DFT results

Cr3Fe5Ni3CuO16 [Cm] by DFT-r2SCAN → density 5.43 g/cm3, decomposition energy (negative if stable) 16 meV per atom, E_coh per atom 5.19 eV atom⁻¹
GaFeCo2 [Fm-3m] by DFT-PBEsol → magnetization M 1.25 μ_B/atom; vs experimental value: saturation moment per atom = 1.29 μB
SnAg2Te3 [Fddd] by r²SCAN+rVV10 → volume per atom 26.1 Å³ per atom
TiCu4As2P2 [R-3m] by r²SCAN+rVV10 → density 6.26 g/cm3, decomposition energy (negative if stable) 118 meV per atom, E_coh per atom 4.07 eV atom⁻¹, DOS at the Fermi level 0.53 per eV per atom
SiB2O5 [P21] by r²SCAN+rVV10 → incompressibility 29 GPa
Mg4BAsSe4 [P63mc] by r²SCAN+rVV10 → magnetization M 0.00 μ_B/atom
Mg3MoN4 [P63mc] by DFT-r2SCAN → calculated band-gap energy 3.52 eV
CuLu3O5 [P-6m2] by DFT-r2SCAN → magnetization M 0.00 μ_B/atom
V3Mg4O7 [I4/mmm] by r²SCAN+U → maximum atomic magnetic moment μ_max 2.18 Bohr magnetons, magnetisation μ_0M 0.00 T, energy by which FM order is favored over the best competing order -213 meV per magnetic atom
Fe2TaAs3 [Amm2] by r²SCAN+rVV10 → maximum atomic magnetic moment μ_max 2.42 Bohr magnetons, magnetisation μ_0M 0.00 T, spin polarization ratio at the Fermi energy (absolute value) 0.00 %, energy by which FM order is favored over the best competing order -72 meV per magnetic atom
Ir4Mn3Ti [Cmmm] by SCAN (remark: the magnetic order is undecided) → magnetization M 0.39 μ_B/atom
Ga2CoMn [P4/mmm], (103) slab by DFT-r2SCAN → surface energy γ 1.42 J m⁻²
CsK2LiGe2Si2 [Pnma], (001) surface by DFT-r2SCAN → ionization energy 2.34 eV
MgSnP2 [Pna21] by DFT-r2SCAN → density 3.40 g/cm3, decomposition energy (negative if stable) -7 meV per atom, E_coh per atom 3.34 eV atom⁻¹
GaCl2F [C2/m] by r²SCAN+rVV10 → calculated min. direct gap 4.60 eV
pseudobrookite-type TiAl2O5 by r²SCANh → ΔH_f -3.33 eV atom⁻¹; vs experimental value: formation enthalpy = -629.9 kcal/mol (298 K)
Th2ScCPO2 [R3m] by DFT-r2SCAN → density 7.92 g/cm3, decomposition energy (negative if stable) 183 meV per atom, E_coh per atom 6.98 eV atom⁻¹
AgPS4 [P-1] by rev-vdW-DF2 → binding energy E_b between chains 101 meV/Å, single-chain energy per unit length above the bulk ground state 171 meV/Å
Pd6Ni2B [Pmmm] by DFT-PBEsol (remark: the magnetic order is undecided) → magnetization M 0.24 μ_B/atom
NiBa5O2 [C2/m] by DFT-r2SCAN → maximum atomic magnetic moment μ_max 0.21 Bohr magnetons, magnetisation μ_0M 0.00 T, spin polarization ratio at the Fermi energy (absolute value) 0.00 %, energy by which FM order is favored over the best competing order -36 meV per magnetic atom
Ni4CsAs7 [R-3] by DFT-r2SCAN → ΔH_f -0.28 eV atom⁻¹
NiCu4O5 [C2/c] by r²SCAN+U → magnetization M 0.00 μ_B/atom
ScIr6SnB [F-43m], (331) surface by DFT-r2SCAN → surface energy γ 2.45 J m⁻²
Sn3InSb [R3m], (01-15) slab by r²SCAN+rVV10 → surface energy γ 0.72 J m⁻²